Computed values

YIrC2 (P4/nmm) by r2SCAN => ΔEf -0.21 eV per atom
AgTcO3 (Pm-3m) by r2SCAN => ΔEf -1.09 eV per atom
N3O5F (P1) by r2SCAN+D4 => D_calc 1.93 g cm⁻³, energy relative to the most stable decomposition products 39 meV/atom
BaPb2P2 (P63/mmc) by r2SCAN+rVV10 => effective mass of electrons 0.14 m_0
Pd2AgH2 (P3m1) by r2SCAN => ΔEf -0.09 eV per atom
TiTaSe4 (P2/m) by r2SCAN => rms electron velocity at the Fermi level 5.33 10⁵ m/s, r2SCAN plasma frequency spread Δωp (max − min) 3.18 eV
SbBO3 (P21), gap: HSE06, wavelength: 589, thickness: 500 by r2SCAN => computed EP at the smallest direct gap 5.35 eV
CdSb8As (R3m) by r2SCAN+rVV10 => net magnetic moment μ 0.00 μ_B/atom
NiBe2Zn (Fm-3m) by r2SCAN => net magnetic moment μ 0.00 μ_B/atom
La3Yb (Pm-3m) by r2SCAN => average volume per atom 36.4 Å3/atom
Lu2HgS4 (Fd-3m) by r2SCAN => ΔEf -1.74 eV per atom
NaAgTe (Pnma) by r2SCAN => average volume per atom 25.2 Å3/atom
Na4LiAuBi2 (P-6m2) by r2SCAN => net magnetic moment μ 0.00 μ_B/atom
LuAlCO (P63mc), temperature: 300 by r2SCAN => four-phonon scattering fraction for heat-carrying modes at room temperature from the Boltzmann transport equation with r2SCAN 4 %, phonon mean free path at 50% cumulative lattice thermal conductivity at room temperature (BTE, r2SCAN) 106.4 nm
orthorhombic SiSe2 by the Bethe-Salpeter equation (on r2SCAN's bands) => singlet–triplet exchange splitting of the lowest exciton 177.3 meV, BSE binding energy of the lowest singlet exciton 0.543 eV
double perovskite Ca2InNbO6 by r2SCAN => ion-clamped dielectric constant 4.39, lowest zone-centre optical mode frequency 96 cm⁻¹, highest Γ-point phonon frequency including LO–TO splitting 774 cm⁻¹, average polar-mode frequency ⟨ω⟩ 171 cm⁻¹
Y2Ti2O5S2 (I4/mmm), temperature: 300 by Boltzmann equation in PET-MAD, on a structure that the potential relaxed and DFT didn't => average phonon thermal conductivity at room temperature from Boltzmann transport with an ML potential 6.71 W/m-K, lattice thermal conductivity along the most conductive direction at room temperature from the Boltzmann transport equation with a machine-learned potential 8.34 W/m-K, min. principal κL (300 K, BTE, MLIP) 3.44 W/m-K, ratio of largest to smallest principal lattice thermal conductivity at room temperature from the phonon Boltzmann equation with a machine-learnt potential 2.42, MLIP-BTE average κ_lat at room temperature with no isotope scattering 6.73 W/m-K, mean ratio of phonon linewidth to phonon frequency at room temperature from the Boltzmann equation with MLIP force constants 2.8 %
Sc3CS2 (R-3m) by phonons alone in PBEsol, at 300 K => electronic mean free path ℓ at room temperature 7.1 nm
HgZn(SeCN)4 (I-4) by r2SCAN (remark: without LO-TO splitting) => highest Γ-point phonon frequency 2212 cm⁻¹
TaC (P63/mmc) by r2SCAN => width of the hyperbolic energy window 0.00 eV, metric chroma (C*) 8, lightness in CIE L*a*b* colour space 80, colour coordinate a* -3, CIELAB yellow-blue coordinate b* 7, minimum principal-axis plasma energy ħω_p,min 3.29 eV
Ti2CF2 MXene, wavelength: 633, thickness: 10 by PBEsol => minimum principal-axis plasma energy ħω_p,min 0.11 eV, reflectance R at λ = 633 nm 43 %, plasmonic FOM (−Re ε/Im ε) at 633 nm 0.00, lightness in CIE L*a*b* colour space 66, colour coordinate a* 1, CIELAB yellow-blue coordinate b* 15
Li3In2Pb (P-3m1) by r2SCAN => D_calc 6.28 g cm⁻³, energy relative to the most stable decomposition products 29 meV/atom, cohesive energy (E_coh) 2.38 eV per atom, N(EF) 0.29 per eV per atom
MoGa3Ge (R-3m) by r2SCAN => D_calc 6.39 g cm⁻³, cohesive energy (E_coh) 3.68 eV per atom, N(EF) 0.415 per eV per atom
NbW3Te6Se2 (Pmm2) by r2SCAN+rVV10 => width of the hyperbolic energy window 0.01 eV, metric chroma (C*) 4, lightness in CIE L*a*b* colour space 71, colour coordinate a* -1, CIELAB yellow-blue coordinate b* 3, minimum principal-axis plasma energy ħω_p,min 0.46 eV
Sn2OS (P4/nmm) by r2SCAN+rVV10 => electron DOS mass 0.41 m_0, m*e along the lightest axis 0.28 m_0, electron effective mass in the heaviest direction 0.52 m_0, CB to CB+1 separation ΔE at the CBM k-point 1.12 eV, m*_DOS,h 1.01 m_0, hole effective mass in the lightest direction 0.78 m_0
Rb4Ta3SbO12 (Pm) by r2SCAN => total (electronic + ionic) dielectric constant 62.5
Ce2SbON (I-4m2) by r2SCAN => net magnetic moment μ 0.00 μ_B/atom
KScW2O8 (P-3m1) by r2SCAN => total (electronic + ionic) dielectric constant 7.6
CaPdSi (P213) by r2SCAN => average volume per atom 21.4 Å3/atom
TlFeS2 (C2/m) by r2SCANh => energy gap at the r²SCANh level 2.06 eV, difference between the direct and fundamental band gaps (r2SCANh) 0.20 eV
Cs2PbGeBr6 (Fm-3m) by HSE06 => computed min. direct gap 1.49 eV
NaRaF3 (R-3c) by r2SCAN, of the electrons alone, at long wavelengths => birefringence 0.008, refraction index 1.543